We ran r2SCAN+SOC on trimanganese silicide (Mn3Si) [Pm-3n] (remark: doubtful: the run may have ended in a false, metastable or unconverged electronic or spin state) and found that its net magnetization is 1.25 μ_B/atom.

We ran hybrid DFT (HSE06) on FeZn2InN [P4/mmm] (remark: not the ground state; doubtful) and found that its ΔHf is 0.29 eV atom⁻¹.

We ran DFT (r2SCAN) on In9GaPb2 [P4/mmm] (+1.5% biaxial strain in the (010) plane, other dimensions held) and found that its N(E) within ~0.4 eV of EF is 0.468 states/eV per atom, its energy relative to the unstrained structure is 3.367 meV per atom and its half-trace of the in-plane stress tensor (compression negative) is 1.325 GPa.

We ran HSE06+D3(BJ) on MeCN (C2H3N) [P2_1/c] (at 3 GPa) and found that its softest optical mode frequency at q = 0 (negative if unstable) is 94.33 1/cm.

When V7Cr [I4/mmm] is calculated with MACE-MPA-0 (machine-learned potential), the atomic volume is 13.0 A^3/atom.

When unstrained InN (phase not stated) is measured, the band gap is 0.7 eV (typical value). We ran B3PW91 on indium(III) nitride (InN) [P4_2/mnm] (-1% biaxial strain in the (001) plane) and found that its computed Eg is 1.14 eV.

We ran DFT-PBEsol on Pt2CoPdNi4Si4 [Amm2] (-0.5% biaxial strain in the (001) plane) and found that its atomic volume is 12.0 A^3/atom.

When Ba3PbO4 [Amm2] is calculated with hybrid DFT (HSE06), the computed smallest valence-to-conduction band gap at the same k-point is 3.281 eV and the median optical transition energy is 8.403 eV.

When BaRuGa6 [P4/mmm] is calculated with SevenNet-0 (machine-learned potential), the atomic volume is 20.7 A^3/atom.

When Nb2VNi [Ama2] is calculated with DFT (r2SCAN), the unit-cell edge length a is 4.985 Å, the cell length b is 6.961 Å, the unit-cell edge length c is 6.936 Å, the D_calc is 8.153 g/cm³, the average distance from each atom to its closest neighbor is 2.521 Å and the shortest center-to-vertex distance in the V coordination polyhedron is 2.441 Å.

When ScNiAl2 [Cmcm] (+2.4% uniaxial strain along [100]) is calculated with PET-OMAD-S (machine-learned potential), the atomic volume is 15.7 A^3/atom.

When MgPd4Au4 [I4/mmm] is calculated with DFT (r2SCAN), the unit-cell edge length a is 8.440 Å, the unit-cell edge length c is 4.082 Å, the D_calc is 14.14 g/cm³ and the average distance from each atom to its closest neighbor is 2.811 Å.

We ran r2SCAN+rVV10 on C6H18Cr2N12 [R-3] (at 2 GPa) and found that its me* is 3.04 m₀.

When cubic CaVO3 (on the lattice of SrVO3) is calculated with r2SCAN+rVV10, the net magnetization is 0.20 μ_B/atom.

When AlGaS2Te [Pmm2] (+4.5% shear strain between [100] and [001]) is calculated with DFT-PBEsol (remark: doubtful), the me* is 0.44 m₀.

We ran N12 on TaNb2Cr4Mo [Pmmm] and found that its ΔHf is 0.12 eV atom⁻¹.